Computed values

Crystal, Symmetry, Method, Result
double perovskite Cs₂CuInBr₆, -, r²SCAN+rVV10, volumetric mass density 5.00 g/cm³; energy above the convex hull of competing phases 19 meV/atom; atomization energy per atom 3.06 eV per atom
monoclinic LiBePO₄ (lithium beryllium phosphate), "Cc, No. 9", HSE06, formation enthalpy -2.60 eV per atom
trigonal CrZnSbTe, "P3m1, No. 156", r2SCAN, volumetric mass density 6.07 g/cm³; energy above the convex hull of competing phases 191 meV/atom; atomization energy per atom 2.61 eV per atom; DOS(EF) 0.37 per eV per atom
monoclinic CaMnAs₂, "P2₁/m, No. 11", PBE, maximum local magnetic moment 3.24 μB; saturation magnetization 0.00 T; Fermi-level spin polarization magnitude 0.0 %; min(E_non-FM) − EFM -218 meV per magnetic atom
NdVO4, I41/amd, r²SCAN+rVV10, bulk modulus K 133 GPa
monoclinic Rb₂Li₈Be₂O₇, "Cm, No. 8", PBE, total magnetic moment per atom 0.00 μB/atom
monoclinic (NO₂)CoNF₄, "Cm, No. 8", r²SCAN+U+rVV10, volumetric mass density 2.81 g/cm³; energy above the convex hull of competing phases 37 meV/atom
rhombohedral Na₄Ni₃MnO₈, "R-3m, No. 166", PBE+U, maximum local magnetic moment 2.85 μB; saturation magnetization 0.48 T; Fermi-level spin polarization magnitude 100 %; min(E_non-FM) − EFM 4 meV per magnetic atom
orthorhombic Cs₂CrAs₂, "Ibam, No. 72", r²SCAN+rVV10, formation enthalpy -0.49 eV per atom
rhombohedral SrPdF₆, "R-3, No. 148", r²SCAN+rVV10, shear modulus μ 9 GPa; Young's modulus E 24 GPa
orthorhombic Zr₂In, "Cmmm, No. 65", r2SCAN, volumetric mass density 7.33 g/cm³; energy above the convex hull of competing phases 45 meV/atom; atomization energy per atom 4.90 eV per atom; DOS(EF) 0.91 per eV per atom
tetragonal Ba₄Bi₂O, "I4/mmm, No. 139", r²SCAN+rVV10, volumetric mass density 6.33 g/cm³; energy above the convex hull of competing phases -60 meV/atom; atomization energy per atom 4.13 eV per atom